Calculated properties

With r2SCAN+rVV10, we obtain for tetragonal (P42/nmc) ZrO2 with Gd on 6.25% of the cation sites and F on 3.12% of the anion sites (stress-free, one quasi-random Zr30Gd2O62F2 cell) an effective coordination of F atoms of 2.8 and a mean bond distance of F to its bonded neighbours of 2.230 angstrom. Calculations on HfO₂:(Gd,F) in the polar Pca2₁ phase, 6.25% cation-site Gd and 3.12% anion-site F (fully relaxed Hf₃₀Gd₂O₆₂F₂ supercell, one special quasi-random structure) with r2SCAN+rVV10 yield an effective coordination of F atoms of 2.9 and a mean bond distance of F to its bonded neighbours of 2.211 angstrom. With r2SCAN+rVV10, we obtain for antipolar orthorhombic (Pbca) ZrO2 with Y on 3.12% of the cation sites and F on 1.56% of the anion sites (stress-free, one quasi-random Zr31YO63F cell) an effective coordination of F atoms of 3.0 and a mean bond distance of F to its bonded neighbours of 2.226 angstrom. Calculations on antipolar orthorhombic (Pbca) ZrO2 with Sc on 6.25% of the cation sites and F on 3.12% of the anion sites (stress-free, one quasi-random Zr30Sc2O62F2 cell) with r2SCAN+rVV10 yield an effective coordination of F atoms of 2.9 and a mean bond distance of F to its bonded neighbours of 2.217 angstrom. Calculations on tetragonal (P42/nmc) HfO₂:Y,F with Y at a cation-site fraction of 6.25% and F at an anion-site fraction of 3.12% (fully relaxed Hf₃₀Y₂O₆₂F₂ supercell, one special quasi-random structure) with r2SCAN+rVV10 (remark: the tetragonal cell is distorted, and is tetragonal only on average; the atoms moved further after the cell was relaxed, which leaves some stress) yield an effective coordination of F atoms of 2.5 and a mean bond distance of F to its bonded neighbours of 2.176 angstrom. Calculations on tetragonal (P42/nmc) ZrO₂:Al,F with Al at a cation-site fraction of 3.12% and F at an anion-site fraction of 1.56% (fully relaxed Zr₃₁AlO₆₃F supercell, one special quasi-random structure) with r2SCAN+rVV10 yield an effective coordination of F atoms of 1.1 and a mean bond distance of F to its bonded neighbours of 1.919 angstrom. With r2SCAN+rVV10, we obtain for monoclinic (P21/c) ZrO₂ where Gd occupies 3.12% of the cation sites and F occupies 1.56% of the anion sites (fully relaxed Zr₃₁GdO₆₃F supercell, one special quasi-random structure) an effective coordination of F atoms of 2.9 and a mean bond distance of F to its bonded neighbours of 2.206 angstrom. With r2SCAN+rVV10, we obtain for tetragonal (P42/nmc) ZrO₂:Ga,F with Ga at a cation-site fraction of 6.25% and F at an anion-site fraction of 3.12% (fully relaxed Zr₃₀Ga₂O₆₂F₂ supercell, one special quasi-random structure) an effective coordination of F atoms of 3.1 and a mean bond distance of F to its bonded neighbours of 2.231 angstrom.